crystal & symmetry & system & functional & remark & result \\
\hline
amorphous phase of In-Ga-Zn-O with 1:3:6 cation stoichiometry & - & O atom (bonded to 4 Zn; 2.96 Å from the defect) at an O vacancy holding two H (charge 0; as two H on metals; the missing O was bonded to 1 Ga and 3 Zn; nearest metals Ga at 1.9 Å, Zn at 2.0 Å, Zn at 2.0 Å, Zn at 2.3 Å and Ga at 3.4 Å) & HSE06 on r2SCAN geometries & such values missed their lab check; a learned potential made the glass & quadrupole coupling C_Q of ¹⁷O -3.37 MHz \\
the gas-phase ligand exchange Al(CH3)2Cl + SiH2Cl2 → Al(CH3)Cl2 + SiH2ClCH3 & - & - & ωB97X-D3(BJ) & - & Al-Cl distance (new bond in the first product) 2.09 Å; Al-Cl Mayer bond order (new bond in the first product) 1.21; Hirshfeld charge on the Al in the first product 0.56 e; Si-C distance (new bond in the second product) 1.86 Å; Si-C Mayer bond order (new bond in the second product) 1.13; Hirshfeld charge on the Si in the second product 0.35 e \\
wurtzite GaN & P6$_3$mc & hydrogen interstitial complexed with the fluorine interstitial, charge +1, spin 1/2, about C1 symmetry, nucleus: N with 1 H at 1.02 Å and 2 Ga at 1.89 to 1.90 Å, with the most spin & hybrid DFT (HSE06) & a lower, rearranged state exists & principal ¹⁴N hyperfine value (smallest in size) -4.34 MHz; principal ¹⁴N hyperfine value (middle in size) -4.97 MHz; principal ¹⁴N hyperfine value (largest in size) 118 MHz; core-polarization part of the isotropic ¹⁴N hyperfine coupling -41.4 MHz \\
the aqueous cleavage of the Si-N bond of Si(NH2)3-N(SiH3)2 (a cluster model of silicon nitride) by H3PO4 with H3O⁺ & - & 3 further explicit waters, etchant at 1 mol/L, its parts already together, associative path & ωB97M-V/SMD//B3LYP-D4 & this method missed its lab check; probably overstates the barrier, as another protonated group would leave first; ωB97M-V's Si-N barriers are far below those from measured etch rates & Gibbs energy barrier at 25 °C (largest rise from the reactants or any minimum reached first) 58.3 kJ/mol; log10 of the Eyring rate per bond in s⁻¹ (25 °C, 1 mol/L of preassociated etchant) 2.6 \\
SnS-type GeSe monolayer & - & at +2% biaxial strain, in a form with the polar displacement turned along the zigzag axis, on the polar form's lattice & DFT (r2SCAN) & not checked against measurements & energy relative to the polar form 777.71 meV per 4-atom cell \\
Ti & P6$_3$/mmc & N trapped at a vacancy, N coordination: 6 Ti, incl. E$_f$(vacancy), N source: NH$_3$, H$_2$ released & r2SCAN+rVV10 on rescaled r2SCAN geometries & not checked against measurements; a site further from the vacancy may bind it more & solution energy (without zero-point energy) -0.83 eV; solution energy (with zero-point energy from r2SCAN) -1.25 eV \\
gas-phase reaction Te(OMe)2 + H2O → Te(OH)(OMe) + MeOH & - & - & transition-state theory on CCSD(T)//PBE0-D3(BJ) & not checked against measurements; the barrier from the reactants' complex may be much higher & log10 of the rate per molecule in s⁻¹ under 100 Pa of the co-reactant (200 °C) -4.3; log10 of the rate per molecule in s⁻¹ under 100 Pa of the co-reactant (300 °C) -3.2; log10 of the rate per molecule in s⁻¹ under 100 Pa of the co-reactant (400 °C) -2.4 \\
Mg in place of one Al atom in the top plane of the Al/Sc-terminated Al3Sc(111) surface & - & - & BEEF-vdW on rescaled rev-vdW-DF2 geometries & the same calculation in rev-vdW-DF2 missed its lab check on pure metals & substitution energy (Mg taken from solid Mg, Al returned to solid Al) 0.40 eV; segregation energy (from the like site 4.9 Å deep, negative if this site is favored) -0.20 eV \\
surface reaction CH$_2$CH_ads → CH$_2$C_ads + H_ads on single-crystal Ir(211) & - & - & rev-vdW-DF2 & not checked against measurements & reaction energy (each species adsorbed separately) -0.17 eV \\
HfO$_2$ (amorphous, 6.7 surface OH per nm²) & - & F atom (bonded to Xe, and to Hf of the surface) of intact adsorbed XeF2, coverage 0.84 × 10¹⁴ cm⁻² & r2SCAN+rVV10 & one small patch, and a learned potential made the glass; at best metastable, as a reacted form is lower & bond length F-Xe 2.04 Å; bond length F-Hf (to the surface) 2.45 Å; height above the adsorbate-free surface's top heavy atom -0.9 Å \\
amorphous Ta2O5 between TiN(001) electrodes with 5.2 more O per nm² & - & Ta atom (bonded to 5 O at 1.83 to 2.18 Å; 3.3 Å into the amorphous Ta2O5 from the electrode's outer plane) in a stack & LAK ΔSCF on r2SCAN geometries & atoms' shifts narrowly missed their lab check; one small model of the interface; a final state screened by an electron from the metal, up to 1 eV under the poorly screened one; the oxide's binding energies are probably too high & difference of the Ta 4f binding energy from that of gaseous TaF5 (the solid's counted from the Fermi level, and the gas's from the vacuum level) -10.01 eV \\
tetragonal (P42/nmc) HfO2 with Lu on 12.5% of the cation sites and Nb on 12.5% of the cation sites & - & stress-free, one quasi-random Hf24Lu4Nb4O64 cell & DFT-PBEsol & the same calculation in r2SCAN+rVV10 missed its lab check & energy relative to the polar Pca21 phase 26.5 meV per formula unit \\